With HSE06, we obtain for rubidium thallium scandium telluride (RbTlSc2Te4) in P-6m2 a bulk modulus of 33 GPa.
With PET-OMat-S (machine-learned potential), we obtain for tantalum tin carbide (Ta3SnC4) in Pm a bulk modulus of 158 GPa.
Calculations on potassium platinum silver oxide (K5PtAgO2) in P4/mmm with GAM yield a bulk modulus of 20 GPa.
With LDA, we obtain for indium bismuth sulfide (In2BiS) in R-3m a bulk modulus of 60 GPa.
Calculations on Sn8GeSi7 in P-4 with PET-OMat-S (machine-learned potential) yield a bulk modulus of 52 GPa.
Calculations on intermetallic Mn3Co4Ga in P4/mmm with SevenNet-l3i5 (machine-learned potential) yield a bulk modulus of 87 GPa.
Calculations on PbGe4SiN8 in I-4 with PBEsol yield a bulk modulus of 173 GPa.
With LDA, we obtain for AgCdPS4 in I-4 a bulk modulus of 42 GPa.
Calculations on I-Cu2WS4 in I-42m with r²SCAN+rVV10 yield a bulk modulus of 32 GPa.
With PET-OMAD-S (machine-learned potential), we obtain for calcium silver tin sulfide (CaAg2SnS4) in I-42m a bulk modulus of 48 GPa.
With PET-OMAD-S+D3(BJ) (machine-learned potential), we obtain for scandium indium selenide (ScInSe3) in R3m (in the YInSe3 lattice) a bulk modulus of 22 GPa.
Calculations on magnesium cadmium zinc selenide (MgCdZnSe3) in P6_3mc (under 6 GPa pressure) with PBEsol yield a bulk modulus of 79 GPa.
Calculations on copper silicide (Cu8Si) in I4/mmm with GFN1-xTB (tight binding) yield a bulk modulus of 81 GPa.
Calculations on intermetallic Pd15AgSn4 in P4/mmm with PBEsol yield a bulk modulus of 178 GPa.
Calculations on TaMnRu6 in P4/mmm with MACE-MPA-0 (machine-learned potential) yield a bulk modulus of 261 GPa.
With PET-OMat-S+D3(BJ) (machine-learned potential), we obtain for Rb4NaI5 in Immm a bulk modulus of 12 GPa.
With PET-OMAD-S+D3(BJ) (machine-learned potential), we obtain for NaLuTe2 in R-3m a bulk modulus of 36 GPa.
Calculations on intermetallic Mg6NiGa2 in P-62m with PBEsol yield a bulk modulus of 52 GPa.
Calculations on platinum niobium sulfide (Pt3Nb2S8) in P-3m1 with PET-MAD-S 1.6+D3(BJ) (machine-learned potential) yield a bulk modulus of 23 GPa.
Calculations on intermetallic Pt7In in Fm-3m with PET-OMat-S (machine-learned potential) yield a bulk modulus of 211 GPa.
With PET-OMat-S (machine-learned potential), we obtain for intermetallic TiNb3Co7Ag in R3m a bulk modulus of 178 GPa.
With PBEsol, we obtain for intermetallic BaAgIn6 in P4/mmm a bulk modulus of 46 GPa.
With PET-MAD-S 1.6 (machine-learned potential), we obtain for NaLa2TlSe3S in C2/m (C2/m-type order, 50% pairs of dissimilar atoms) a bulk modulus of 36 GPa.
With PET-OMat-S (machine-learned potential), we obtain for rubidium thallium zinc phosphide (RbTlZn2P2) in P-3m1 a bulk modulus of 36 GPa.